Simulation summary

Within PBE0-D3(BJ), gaseous LuI3 is found to have a Lu-I distance (centre to ligand) of 2.752 Å, an intrinsic atomic orbital charge on the central Lu of 0.93 e and a Bader charge on the central Lu of 1.94 e.

Within ωB97X-D3(BJ), gaseous LuI2 (name: lutetium diiodide) is found to have a Lu-I distance (center to ligand) of 2.717 Å and a I-Lu-I angle of 142 degrees.